Simulation summary

## Y8Ga3Se4S (R-3m)
r2SCAN results
optical absorption per unit volume of a small spherical particle in water between 400 and 700 nm: 21 μm²/μm³
optical absorption per unit volume of a small spherical particle in water between 700 and 1350 nm: 9.7 μm²/μm³

## Sr6Ag5 (Immm)
r2SCAN results
optical absorption per unit volume of a small spherical particle in water between 400 and 700 nm: 43 μm²/μm³
optical absorption per unit volume of a small spherical particle in water between 700 and 1350 nm: 9.2 μm²/μm³